DFT results

We ran PBEsol on the orthorhombic Pt3Ti2 (010) surface (Cmcm, No. 63) (4.7 Å thick film) and found that its γ_surf is 1.7 J/m^2. When the rhombohedral RbCsHCl (11-20) surface (R3m, No. 160) (4.5 Å thick film) is calculated with SevenNet-l3i5 (machine-learned potential), the γ_surf is 0.2 J/m^2. We ran PBEsol on the (110) surface of RuRhAlSi (F-43m) (4.2 Å film) and found that its γ_surf is 2.1 J/m^2. When the orthorhombic PdNaKS2 (010) surface (Cmc21, No. 36) (16.5 Å thick film) is calculated with PET-OMat-S (machine-learned potential), the γ_surf is 0.5 J/m^2. When the trigonal TaHfN2 (10-10) surface (P-3m1, No. 164) (5.2 Å thick film) is calculated with r2SCAN+SOC, the γ_surf is 1.7 J/m^2. When the tetragonal NiCoRu (110) surface (I4mm, No. 107) (10.8 Å thick film) is calculated with r2SCAN, the γ_surf is 2.4 J/m^2. When the monoclinic AlB2P2As (100) surface (C2, No. 5) (10.3 Å thick film) is calculated with PBEsol, the γ_surf is 1.3 J/m^2. When the AlB2-type tantalum diboride (10-11) surface (P6/mmm, No. 191) (4.1 Å thick film) is calculated with PET-OMat-S (machine-learned potential), the γ_surf is 2.0 J/m^2. We ran Stillinger-Weber (force field) on the orthorhombic ordered Cd0.6Hg0.4S (100) surface (Imm2, No. 44) (8.3 Å thick film) and found that its γ_surf is 0.8 J/m^2. When the (11-20) surface of LaAg2Zn (R-3m) (9.1 Å film) is calculated with HSE06 (remark: doubtful: it includes the strain energy of another functional's geometry), the γ_surf is 0.9 J/m^2. When the (110) surface of V2CrCo (P4/mmm) (8.1 Å film) is calculated with PBEsol, the γ_surf is 2.9 J/m^2. When the orthorhombic Sn2Ta (100) surface (Fddd, No. 70) (5.6 Å thick film) is calculated with PBEsol, the γ_surf is 1.2 J/m^2. When the cubic vanadium (001) surface (Pm-3n, No. 223) (4.1 Å thick film) is calculated with LDA (remark: doubtful: it includes the strain energy of another functional's geometry), the γ_surf is 3.0 J/m^2. As measured, V (bcc, Im-3m) has a mean surface energy of 2.5 J/m². When the tetragonal CoZrSi (100) surface (P4/nmm, No. 129) (5.6 Å thick film) is calculated with HSE06 (remark: doubtful: it includes the strain energy of another functional's geometry), the γ_surf is 2.6 J/m^2. We ran PBEsol on the orthorhombic Ti5Sb (100) surface (Cmmm, No. 65) (12.0 Å thick film) and found that its γ_surf is 1.7 J/m^2. We ran r2SCAN+D3(BJ)-ATM on the (100) surface of Ag3AsS4 (Pmn21) (7.7 Å film) and found that its γ_surf is 0.4 J/m^2.